Calculated properties

With TPSS, we obtain for TaPt2Ni (I4/mmm) a formation energy per atom of -0.65 eV atom⁻¹. Calculations on ordered Zn0.75Hg0.25Se (Amm2, No. 38) with r²SCAN yield a maximum phonon frequency at Γ (simulation cell) of 219.4 cm⁻¹ and a mixing energy relative to HgSe and ZnSe in the P42/mnm structure of 20.11 meV per atom.